Simulation summary

r2SCAN+rVV10 predicts that Pb₂HgO₂I₂ (C2/m) has a volume of 26 Å³ per atom.
PET-MAD-S 1.6 (machine-learned potential) predicts that TiCuGe (P-62m) has an elastic constant C44 of 90.91 GPa, a Poisson's ratio (Hill average) of 0.325, a longitudinal speed of sound in a polycrystal of 5.344 km/s, a transverse speed of sound in a polycrystal of 2.720 km/s and an elastic Debye temperature of 373.3 K.
SevenNet-0 (machine-learned potential) gives RbAcTe₂ (P6₃/mmc) (remark: without LO-TO splitting) a highest zone-center phonon frequency of 105 cm⁻¹.
GGA-PBEsol predicts that TiRuPtAl (F4̄3m) (remark: doubtful: the cell is unstable against strain in DFT) has an elastic constant C11 of 140.1 GPa, an elastic constant C12 of 259.1 GPa and an elastic constant C44 of 100.3 GPa.